First-principles data

- Cs2Li3VO4 [Ibam], temperature: 300: r2SCAN+U r2SCAN+U four-phonon scattering fraction for heat-carrying modes at room temperature 14 %, mean free path at which the normalized cumulative κ_ph reaches 0.5 at room temperature in r²SCAN+U BTE calculations 5.0 nm